{"compound": "TiNbGa2", "space_group": "Pmmm", "system": "(110) surface, 6.8 Å film", "method": "LDA", "surface energy [J/m2]": 1.9}
{"compound": "AuAlTe2", "space_group": "R3m", "system": "(11-20) surface, 6.7 Å film", "method": "SevenNet-0 (machine-learned potential)", "surface energy [J/m2]": 0.1}
{"compound": "rhombohedral Al2Li3(10-11)", "space_group": "R-3m", "system": "11.1 Å thick film", "method": "PET-OMAD-S (machine-learned potential)", "surface energy [J/m2]": 0.9}
{"compound": "monoclinic Nb6C5", "space_group": "C2/m", "system": "(110) surface, 4.5 Å film", "method": "PBE", "surface energy [J/m2]": 2.8}
{"compound": "β-AlLi5O4(010)", "system": "9.6 Å thick film", "method": "rigid-ion Morse (force field)", "surface energy [J/m2]": 1.0}
{"compound": "monoclinic Sn2Si3CGe4(010)", "space_group": "Cm", "system": "5.8 Å thick film", "method": "PBE", "surface energy [J/m2]": 0.7}
{"compound": "α-Bi2Mg3(11-20)", "space_group": "P-3m1", "system": "4.7 Å thick film", "method": "r2SCAN", "surface energy [J/m2]": 0.4}
{"compound": "rhombohedral FePt(10-10)", "space_group": "R-3m", "system": "5.5 Å thick film", "method": "SevenNet-0 (machine-learned potential)", "surface energy [J/m2]": 1.8}
{"compound": "monoclinic PdTiSi2(010)", "space_group": "P21/m", "system": "7.1 Å thick film", "method": "PBE", "surface energy [J/m2]": 1.3}
{"compound": "chalcopyrite MgSiP2(110)", "space_group": "I-42d", "system": "12.2 Å thick film", "method": "PBE", "surface energy [J/m2]": 0.8}
{"compound": "monoclinic GeSiO4(010)", "space_group": "P21/c", "system": "6.5 Å thick film", "method": "SevenNet-0 (machine-learned potential)", "surface energy [J/m2]": 0.8}
{"compound": "HfTi2N3", "space_group": "P-3m1", "system": "(10-10) surface, 5.3 Å film", "method": "PET-OMat-S (machine-learned potential)", "surface energy [J/m2]": 2.6}
{"compound": "HfNb2CN2", "space_group": "Immm", "system": "(001) surface, 4.7 Å film", "method": "PBE", "remark": "doubtful: it includes the strain energy of another functional's geometry", "surface energy [J/m2]": 2.2}
{"compound": "cuprite Cu2O(111)", "system": "9.8 Å thick film", "method": "AM05", "surface energy [J/m2]": 0.9}
{"compound": "Rh2O3", "space_group": "R-3c", "system": "(0001) surface, 4.7 Å film", "method": "r2SCAN", "remark": "doubtful: it includes the strain energy of another functional's geometry", "surface energy [J/m2]": 1.6}
{"compound": "wurtzite GaP(10-10)", "system": "13.3 Å thick film", "method": "r2SCAN", "surface energy [J/m2]": 0.8, "experiment": "GaP (F-43m): surface energy = 2.6 J/m² (single crystal, (100) face, indentation bend fracture)"}
{"compound": "monoclinic ZrNa4CO6(100)", "space_group": "C2", "system": "9.3 Å thick film", "method": "PBE", "surface energy [J/m2]": 0.5}
{"compound": "rhombohedral AgHF2(10-10)", "space_group": "R-3m", "system": "7.8 Å thick film", "method": "SevenNet-l3i5 (machine-learned potential)", "surface energy [J/m2]": 0.3}
{"compound": "zinc-blende CuCl", "space_group": "F-43m", "system": "(110) surface, 3.8 Å film", "method": "r2SCAN", "surface energy [J/m2]": 0.1}
{"compound": "Cd2ZnTe3", "space_group": "P3m1", "system": "(11-20) surface, 4.5 Å film", "method": "PBE+D3(BJ)", "remark": "doubtful: it includes the strain energy of another functional's geometry", "surface energy [J/m2]": 0.3}
{"compound": "tetragonal RhVHf2(110)", "space_group": "P4/mmm", "system": "6.8 Å thick film", "method": "PBE", "remark": "doubtful: it includes the strain energy of another functional's geometry", "surface energy [J/m2]": 2.1}
{"compound": "Sc4InN5", "space_group": "C2/m", "system": "(100) surface, 13.8 Å film", "method": "PBEsol", "surface energy [J/m2]": 3.3}
{"compound": "CdSb", "space_group": "Pbca", "system": "(001) surface, 17.1 Å film", "method": "r2SCAN", "remark": "doubtful: it includes the strain energy of another functional's geometry", "surface energy [J/m2]": 0.3}
{"compound": "marcasite-type RuAs2(010)", "space_group": "Pnnm", "system": "12.3 Å thick film", "method": "PBEsol", "surface energy [J/m2]": 1.6}